Computed values

* B1 AlP: r²SCAN electronic DOS in a window of about ±0.2 eV centered on the Fermi energy 0.287 states/eV per atom, ⟨vF⟩ 6.267 10⁵ m/s